Computed values

4-layer MoSe₂ with AbA BcB AbA BcB stacking, stacking written from the bottom layer up, anion sites capitalized, field-effect doping with two symmetric gates, 300 K electronic temperature, no relaxation upon doping by DFT (LDA) (remark: not checked against measurements; rough if the carriers fill a light pocket) => Fermi level relative to the valence band maximum at a hole density of 3×10¹³ cm⁻² -62 meV, Fermi level relative to the valence band maximum at a hole density of 1×10¹³ cm⁻² -12 meV, Fermi level relative to the valence band maximum at a hole density of 0.3×10¹³ cm⁻² 28 meV, E_F − E_C at n = 0.3×10¹³ cm⁻² -67 meV, E_F − E_C at n = 1×10¹³ cm⁻² -34 meV, E_F − E_C at n = 3×10¹³ cm⁻² 2 meV